First-principles data

Compound, Space group, Case, Functional, Remark, Result
α-CaAlF5, -, electrons, r²SCAN + SOC, -, Seebeck coefficient S at T = 900 K and doping concentration 1e+18 cm⁻³ -565 μV K⁻¹; Seebeck coefficient S at T = 900 K and doping concentration 1e+19 cm⁻³ -368 μV K⁻¹; Seebeck coefficient S at T = 900 K and doping concentration 1e+20 cm⁻³ -181 μV K⁻¹
two-layer pseudowollastonite (CaSiO3), -, electrons, HSE06 + SOC, -, Seebeck coefficient S at T = 900 K and doping concentration 1e+18 cm⁻³ -541 μV K⁻¹; Seebeck coefficient S at T = 900 K and doping concentration 1e+19 cm⁻³ -344 μV K⁻¹; Seebeck coefficient S at T = 900 K and doping concentration 1e+20 cm⁻³ -161 μV K⁻¹
InSeF, "C2/m, monoclinic", holes, r²SCAN + SOC, -, Seebeck coefficient S at T = 900 K and doping concentration 1e+18 cm⁻³ 701 μV K⁻¹; Seebeck coefficient S at T = 900 K and doping concentration 1e+19 cm⁻³ 503 μV K⁻¹; Seebeck coefficient S at T = 900 K and doping concentration 1e+20 cm⁻³ 306 μV K⁻¹; Seebeck coefficient S at T = 900 K and doping concentration 1e+21 cm⁻³ 114 μV K⁻¹
SrAl2GeO6, "C2/c, monoclinic", holes, r²SCAN + SOC, -, Seebeck coefficient S at T = 900 K and doping concentration 1e+18 cm⁻³ 761 μV K⁻¹; Seebeck coefficient S at T = 900 K and doping concentration 1e+19 cm⁻³ 562 μV K⁻¹; Seebeck coefficient S at T = 900 K and doping concentration 1e+20 cm⁻³ 366 μV K⁻¹; Seebeck coefficient S at T = 900 K and doping concentration 1e+21 cm⁻³ 180 μV K⁻¹
YScN2, "P4/mmm, tetragonal", holes, r²SCAN + SOC, "The undoped crystal's own electrons and holes change the coefficient by 10 μV/K or more up to 10¹⁹ per cm³ at 600 K and up to 10¹⁹ at 900 K, and the second set's often at heavier doping and lower temperature too. Those values, of which some even have their sign reversed, hang on the gap, and on giving electrons and holes the same relaxation time. r2SCAN usually makes a gap too narrow. HSE06 gives these bands a gap of 0.97 eV", Seebeck coefficient S at T = 900 K and doping concentration 1e+18 cm⁻³ -94 μV K⁻¹; Seebeck coefficient S at T = 900 K and doping concentration 1e+19 cm⁻³ 105 μV K⁻¹; Seebeck coefficient S at T = 900 K and doping concentration 1e+20 cm⁻³ 275 μV K⁻¹; Seebeck coefficient S at T = 900 K and doping concentration 1e+21 cm⁻³ 132 μV K⁻¹
IrAs3, Im-3, electrons, r²SCAN + SOC, "The undoped crystal's own electrons and holes change the coefficient by 10 μV/K or more up to 10¹⁹ per cm³ at 600 K and up to 10¹⁹ at 900 K, and the second set's often at heavier doping and lower temperature too. Those values, of which some even have their sign reversed, hang on the gap, and on giving electrons and holes the same relaxation time. r2SCAN usually makes a gap too narrow. HSE06 gives these bands a gap of 0.78 eV", Seebeck coefficient S at T = 900 K and doping concentration 1e+18 cm⁻³ 145 μV K⁻¹; Seebeck coefficient S at T = 900 K and doping concentration 1e+19 cm⁻³ -148 μV K⁻¹; Seebeck coefficient S at T = 900 K and doping concentration 1e+20 cm⁻³ -366 μV K⁻¹; Seebeck coefficient S at T = 900 K and doping concentration 1e+21 cm⁻³ -183 μV K⁻¹
Ba3SiS5, "I4/mcm, tetragonal", electrons, HSE06 + SOC, -, Seebeck coefficient S at T = 900 K and doping concentration 1e+18 cm⁻³ -696 μV K⁻¹; Seebeck coefficient S at T = 900 K and doping concentration 1e+19 cm⁻³ -498 μV K⁻¹; Seebeck coefficient S at T = 900 K and doping concentration 1e+20 cm⁻³ -303 μV K⁻¹; Seebeck coefficient S at T = 900 K and doping concentration 1e+21 cm⁻³ -124 μV K⁻¹
Sr3ScRhO6, R-3c, holes, HSE06 + SOC, -, Seebeck coefficient S at T = 900 K and doping concentration 1e+18 cm⁻³ 798 μV K⁻¹; Seebeck coefficient S at T = 900 K and doping concentration 1e+19 cm⁻³ 599 μV K⁻¹; Seebeck coefficient S at T = 900 K and doping concentration 1e+20 cm⁻³ 401 μV K⁻¹; Seebeck coefficient S at T = 900 K and doping concentration 1e+21 cm⁻³ 208 μV K⁻¹